Sc2Os5B4 in Pbam / r2SCAN / reflectance (450 nm): 50 % / reflectance (550 nm): 50 % / reflectance (633 nm): 49 % / reflectance (650 nm): 49 %
DyPt4In4 in P63/mmc, hexagonal / r2SCAN / reflectance (450 nm): 43 % / reflectance (550 nm): 51 % / reflectance (633 nm): 60 % / reflectance (650 nm): 60 %